Computed values

Q: What does r2SCAN+rVV10 give for the (010) Cu6Zn5Al surface in Cmmm, #65 (t_film = 12.6 Å)?
A: The surface energy is 1.62 J/m2.

Task: estimate the LDA result for the (100) PoGa2Se4 surface in I4/m, #87 (t_film = 11.3 Å).
Answer: ionization energy 5.66 eV

Q: What does SCAN give for Pd10Au2SbAs in I4/mmm, #139 (remark: doubtful: it includes the strain energy of another functional's geometry)?
A: The energy of mixing from Pd5AuAs and Pd5AuSb in the P4/mmm structure is 9.543 meV/atom.

Q: What does rev-vdW-DF2 give for substitutional Ag on the Pt site (AgPt) in CrPtPd6 in P4/mmm, #123 (1 of 4 replaced) (remark: doubtful)?
A: The net spin moment of the cell is 8.796 μB.

Q: What does LDA give for YFeCrSi2 in I-4m2, #119 (remark: doubtful: it includes the strain energy of another functional's geometry)?
A: The energy of formation is -0.60 eV/atom.

Q: What does r2SCAN give for Rb2Na4AsP in Pmm2, #25?
A: The transverse speed of sound in a polycrystal is 1.935 km/s and the elastic Debye temperature is 204.1 K.

Q: What does LDA give for the (010) surface of Zr2NiGe2 in C2/m (7.9 Å film) (remark: doubtful: it includes the strain energy of another functional's geometry)?
A: The surface energy is 2.39 J/m2.

Task: estimate the SG4 result for the (101) surface of Nb5Se4 in I4/m (6.4 Å film).
Answer: density of states within about 0.2 eV of the Fermi level 0.588 states/eV per atom

Task: estimate the HSE12 result for a free-standing 2D crystal of ScSiSe3 in R-3, #148 (4L).
Answer: electron affinity 4.53 eV

Q: What does PBEsol give for Sc4Rh8Zn2CdGa in I4/mmm (remark: doubtful)?
A: The energy of mixing from Sc2Rh4ZnGa and Sc2Rh4ZnCd in the P4/mmm structure is -4.348 meV/atom.

Q: What does HISS give for Zr2CoNiGe2 in Pmc2_1, #26?
A: The theoretical band gap is 0.00 eV.

Task: estimate the HSE06 result for the (101) Nb5Al3 surface in I4/mcm, #140 (t_film = 9.1 Å).
Answer: density of states within about 0.2 eV of the Fermi level 0.659 states/eV per atom

Q: What does r2SCAN give for neutral He at an interstitial site (He_i) in CaZn in Cmcm, #63 (24 atoms per supercell)?
A: The density of states within about 0.4 eV of the Fermi level is 0.696 states/eV per atom.

Task: estimate the PBEsol result for Hf5ZrSn2Ge in Amm2.
Answer: density of states within about 0.4 eV of the Fermi level 0.495 states/eV per atom

Q: What does r2SCAN give for ScAgZrS4 in Imma?
A: The mean electron mass is 0.36 m_e.

Task: estimate the optB88-vdW result for PbSi3 in P-4m2.
Answer: density of states within about 0.4 eV of the Fermi level 0.060 states/eV per atom

Task: estimate the PBEsol+U result for Pt substituting for Ni in Ni2SiO4 in Fd-3m (1 in 8).
Answer: net spin moment of the cell 14 μB and largest spin moment on one atom 1.807 μB

Task: estimate the PBEsol result for the (100) surface of LaRuIrB2 in I-4m2 (7.8 Å film).
Answer: surface energy 2.33 J/m2

Task: estimate the r2SCAN result for the (001) surface of Cu7GaAl4 in P-1 (6.3 Å film).
Answer: mean distance to the nearest neighbour 2.554 Å, distance between the film's outermost nuclei 4.500 Å and shortest distance between two atoms 2.538 Å

Task: estimate the PBEsol result for substitutional O on the Cl site (OCl) in RbGeF2Cl in P2_1/m, #11 (1 of 6 replaced).
Answer: substitution energy 0.31 eV

Q: What does r2SCAN give for NbVCo2 in P4/mmm, #123?
A: The net moment is 0.40 μB/atom.

Task: estimate the HSE06 result for the (110) Hf2Pd3Ag surface in P4mm, #99 (t_film = 4.8 Å).
Answer: theoretical band gap 0.00 eV

Q: What does r2SCAN+rVV10 give for Sc substituting for Po in PoSbBr in P3m1 (1 in 9)?
A: The theoretical widest gap near the Fermi level is 0.462 eV and the theoretical gap between filled and empty levels is 0.000 eV.

Q: What does PBEsol give for Mn4AlSnC2 in P-6m2 (remark: not the ground state)?
A: The lowest optical phonon at the zone centre (negative if imaginary) is 83.92 cm⁻¹.